Computed values

At the GGA-PBEsol level, a neutral missing aluminum atom (V_Al) (next to 4 Al, 4 Cu and 4 Pt) in tetragonal Pt3Cu2Al3 intermetallic in P4mm (32-atom simulation cell, with respect to the elemental phases) shows a formation energy of 1.73 eV.
According to SCAN, a neutral missing lanthanum atom (V_La) in hexagonal LaGa3 intermetallic in P63/mmc (24-site supercell, μ_Ga at the Ga-rich limit) (remark: doubtful: it includes the strain energy of another functional's geometry) has a formation energy of 1.81 eV.
According to r²SCAN, neutral antisite gold on the palladium sublattice (Au_Pd) (next to 2 Au and 6 Sn) in monoclinic Pd2AuAgSn4 intermetallic in P2/m (32-atom simulation cell, with respect to the elemental phases) has a formation energy of 0.81 eV.
According to HSE06, a neutral missing selenium atom (V_Se) (site 1 of 2) in monoclinic tin mercury selenide (Sn5HgSe6) in C2/m (36-atom simulation cell, with respect to the elemental phases) (remark: doubtful: it includes the strain energy of another functional's geometry) has a formation energy of 0.18 eV.
At the r²SCAN level, a neutral missing titanium atom (V_Ti) in tetragonal titanium rhodium silicide (TiRh2Si) in I4/mmm (32-atom simulation cell, with respect to the elemental phases) shows a formation energy of 2.44 eV.
According to GGA-PBEsol, neutral antisite boron on the iron sublattice (B_Fe) (next to 4 B, 1 Co, 3 Fe and 7 Ni) in orthorhombic iron cobalt nickel boride (Fe4CoNi3B4) in Amm2 (36-atom simulation cell, with respect to the elemental phases) has a formation energy of 1.40 eV.
According to rVV10, neutral fluorine in an interstitial position (F_i) in trigonal ordered InSe0.875S0.125 in P3m1 (48-atom simulation cell, with respect to the elemental phases) has a formation energy of -2.68 eV.
According to rev-vdW-DF2, a neutral Sn-on-Ge antisite (site 1 of 5) in Sn5Ge5Si6 in P1 (32-atom cell, from the pure elements) (remark: doubtful: it includes the strain energy of another functional's geometry) has a formation energy of 0.29 eV.